Calculated properties

HSE06 gives CuGdKO3 (C2/m) (remark: without scattering by spins) an aa component of the lattice thermal conductivity tensor at 300 K (phonon Boltzmann equation, DFT-HSE06) of 5.95 W/(m·K), a HSE06-BTE κ_l ∥ b at 300 K of 7.61 W/(m·K), a κ_L along c at 300 K (HSE06, phonon BTE) of 2.02 W/(m·K), an average lattice thermal conductivity without isotope scattering at 300 K from the Boltzmann transport equation using HSE06 of 5.18 W/(m·K) and a BTE-calculated κ_latt in the direction of easiest heat flow at 300 K (DFT-HSE06) of 7.61 W/(m·K).
HSE06+D3 gives Cu3Mg(OH)6Cl2 (P-3m1) (remark: without scattering by spins) an aa component of the lattice thermal conductivity tensor at 300 K (phonon Boltzmann equation, DFT-HSE06) of 6.01 W/(m·K), a HSE06-BTE κ_l ∥ b at 300 K of 6.01 W/(m·K), a κ_L along c at 300 K (HSE06, phonon BTE) of 2.25 W/(m·K), a BTE-calculated κ_latt in the direction of easiest heat flow at 300 K (DFT-HSE06) of 6.01 W/(m·K) and an average lattice thermal conductivity without isotope scattering at 300 K from the Boltzmann transport equation using HSE06 of 4.86 W/(m·K).
HSE06 gives Li2BaGeTe4 (I-42m) an aa component of the lattice thermal conductivity tensor at 300 K (phonon Boltzmann equation, DFT-HSE06) of 1.69 W/(m·K), a HSE06-BTE κ_l ∥ b at 300 K of 1.69 W/(m·K), a κ_L along c at 300 K (HSE06, phonon BTE) of 1.23 W/(m·K), a Λ_50 at 300 K (phonon BTE, HSE06) of 16.5 nm, an average lattice thermal conductivity without isotope scattering at 300 K from the Boltzmann transport equation using HSE06 of 1.56 W/(m·K) and a fraction of the scattering of heat-carrying phonons arising from four-phonon (4ph) processes in an HSE06 Boltzmann transport calculation at 300 K of 11.3 %.
HSE06 predicts that BeGeN2 (Pna2_1) has an aa component of the lattice thermal conductivity tensor at 300 K (phonon Boltzmann equation, DFT-HSE06) of 68.43 W/(m·K), a HSE06-BTE κ_l ∥ b at 300 K of 72.25 W/(m·K), a κ_L along c at 300 K (HSE06, phonon BTE) of 71.92 W/(m·K), a Λ_50 at 300 K (phonon BTE, HSE06) of 316.4 nm, an average lattice thermal conductivity without isotope scattering at 300 K from the Boltzmann transport equation using HSE06 of 83.49 W/(m·K) and a fraction of the scattering of heat-carrying phonons arising from four-phonon (4ph) processes in an HSE06 Boltzmann transport calculation at 300 K of 1.0 %.
HSE06 gives Ga2Zn3CdAg2S8 (P1) an aa component of the lattice thermal conductivity tensor at 300 K (phonon Boltzmann equation, DFT-HSE06) of 4.06 W/(m·K), a HSE06-BTE κ_l ∥ b at 300 K of 3.73 W/(m·K), a κ_L along c at 300 K (HSE06, phonon BTE) of 3.92 W/(m·K), a Λ_50 at 300 K (phonon BTE, HSE06) of 185.6 nm, an average lattice thermal conductivity without isotope scattering at 300 K from the Boltzmann transport equation using HSE06 of 3.93 W/(m·K) and a fraction of the scattering of heat-carrying phonons arising from four-phonon (4ph) processes in an HSE06 Boltzmann transport calculation at 300 K of 20.1 %.
HSE06 gives ZnMg5O6 (C2/m) an aa component of the lattice thermal conductivity tensor at 300 K (phonon Boltzmann equation, DFT-HSE06) of 17.96 W/(m·K), a HSE06-BTE κ_l ∥ b at 300 K of 17.05 W/(m·K), a κ_L along c at 300 K (HSE06, phonon BTE) of 17.73 W/(m·K), a Λ_50 at 300 K (phonon BTE, HSE06) of 72.4 nm, an average lattice thermal conductivity without isotope scattering at 300 K from the Boltzmann transport equation using HSE06 of 18.01 W/(m·K) and a fraction of the scattering of heat-carrying phonons arising from four-phonon (4ph) processes in an HSE06 Boltzmann transport calculation at 300 K of 8.0 %.
HSE06 gives CuSc2Se (Cmcm) (remark: without scattering by electrons; metallic, and in good metals electrons carry most of the heat; the lattice part leaves out scattering by electrons, so may be too high) an aa component of the lattice thermal conductivity tensor at 300 K (phonon Boltzmann equation, DFT-HSE06) of 8.16 W/(m·K), a HSE06-BTE κ_l ∥ b at 300 K of 2.64 W/(m·K), a κ_L along c at 300 K (HSE06, phonon BTE) of 9.29 W/(m·K), an average lattice thermal conductivity without isotope scattering at 300 K from the Boltzmann transport equation using HSE06 of 6.82 W/(m·K) and a BTE-calculated κ_latt in the direction of easiest heat flow at 300 K (DFT-HSE06) of 9.29 W/(m·K).
HSE06 gives AgGeON (Pmc2_1) an aa component of the lattice thermal conductivity tensor at 300 K (phonon Boltzmann equation, DFT-HSE06) of 21.00 W/(m·K), a HSE06-BTE κ_l ∥ b at 300 K of 10.50 W/(m·K), a κ_L along c at 300 K (HSE06, phonon BTE) of 14.24 W/(m·K), a Λ_50 at 300 K (phonon BTE, HSE06) of 47.8 nm, an average lattice thermal conductivity without isotope scattering at 300 K from the Boltzmann transport equation using HSE06 of 15.56 W/(m·K) and a fraction of the scattering of heat-carrying phonons arising from four-phonon (4ph) processes in an HSE06 Boltzmann transport calculation at 300 K of 13.8 %.